DFT results

According to HSE, In3AsTe3 [I-43m] has a theoretical electronic band gap of 1.33 eV. At the GW (G0W0@r2SCAN) level, Mg3Sn3Sb2I12 [P3m1] (start: r²SCAN) shows a theoretical electronic band gap of 1.55 eV. According to HSE, CdGe11Se12 [Pmc21] has a theoretical electronic band gap of 0.48 eV. According to HSE, α-quartz SiO2 [P3221] has a theoretical electronic band gap of 7.87 eV. In the lab, it shows a band gap of 8.9 eV (hexagonal, direct). According to HSE, CrW6Mo7Te28 [P-6] has a theoretical electronic band gap of 0.89 eV. At the r²SCAN level, Rb3SrIO6 [C2/c] shows a theoretical electronic band gap of 2.50 eV. According to HSE, C17H23 [P-3] has a theoretical electronic band gap of 3.10 eV. At the HSE06 with spin-orbit coupling level, NaBi3O8 [C2/m] shows a theoretical electronic band gap of 0.87 eV. According to HSE, BaSrI4 [P212121] has a theoretical electronic band gap of 4.83 eV. According to r²SCAN, Sr2Sc5O9 [C2/m] has a theoretical electronic band gap of 0.00 eV. At the HSE level, CaLa7Bi7TeO32 [P1] shows a theoretical electronic band gap of 2.46 eV. According to r2SCANh, majindeite (Mg2Mo3O8) has a theoretical electronic band gap of 2.78 eV. At the r²SCAN level, KTl7U2O10 [Pm] shows a theoretical electronic band gap of 1.46 eV. According to G0W0 with spin-orbit coupling, Sb4(AsN2)(N3)11 [P1] has a theoretical electronic band gap of 3.13 eV. At the G0W0 with spin-orbit coupling level, Hg4Zn3BeSe8 [P2221] shows a theoretical electronic band gap of 1.24 eV. At the HSE level, MgGa2SnN4 [Pc] shows a theoretical electronic band gap of 2.58 eV. At the HSE level, Sr2CaGa2S5F2 [I-4m2] shows a theoretical electronic band gap of 0.24 eV. At the r²SCAN level, Li2AuAl [F-43m] shows a theoretical electronic band gap of 0.00 eV. According to r²SCAN, ZrPt [P4/nmm] has a theoretical electronic band gap of 0.00 eV. In the lab, ZrPt (Cmcm) shows a band gap of 0 eV (a metal, no gap). At the HSE level, Sr5Cu6O8 [Im-3m] shows a theoretical electronic band gap of 3.08 eV. According to HSE, YbHf6O10N2 [P1] has a theoretical electronic band gap of 1.81 eV. At the HSEsol level, NaBiCu23As7S32 [P-42m] shows a theoretical electronic band gap of 0.50 eV. At the HSE level, Be5Sb2Te4 [C2221] shows a theoretical electronic band gap of 1.92 eV. At the HSE level, Zn8AuSb16F63 [Cm] shows a theoretical electronic band gap of 3.03 eV.